Calculated properties

r2SCAN+SOC predicts that the tetragonal Ca1 N1 Rh1 (1 1 0) surface in P4/mmm, No. 123 (t_film = 12.6 Å) has a calculated bandgap of 0.00 eV.
MS0 gives the orthorhombic As1 Ca1 Li1 (0 0 1) surface in Pnma, No. 62 (t_film = 3.9 Å) a conduction band minimum below the vacuum level of 1.58 eV.
OFR2 predicts that tetragonal Al2 Mo1 W5 in P4̄m2, No. 115 has an average volume per atom of 15.2 Å³/atom.
HSE06 hybrid DFT predicts that monoclinic Pb6 S3 Se1 Te2 in C2, No. 5 has a mixing energy relative to Pb₃S₂Te and Pb₃Se₂Te in the Immm structure of 1.340 meV per atom.
r2SCAN meta-GGA predicts that RuPtNi2Al4 in P4mm has a density of states within about 0.4 eV of the Fermi energy of 0.368 states/eV per atom.
r2SCAN+SOC predicts that the orthorhombic C2 Ge5 Si3 (0 1 0) surface in Imm2, No. 44 (t_film = 3.6 Å) (remark: doubtful) has a density of states within about 0.2 eV of the Fermi energy of 0.256 states/eV per atom.
HSE06 hybrid DFT gives the (110) surface of CaSc4Ga5 in P4/mmm (7.1 Å film) (remark: doubtful) a density of states within about 0.2 eV of the Fermi energy of 0.588 states/eV per atom.
r2SCAN meta-GGA gives a neutral Zr vacancy defect (v_Zr) in hexagonal Al6 Sc2 Zr1 in P6/mmm, No. 191 (54-atom cell, μi = μi(pure element)) a defect formation energy of 2.59 eV.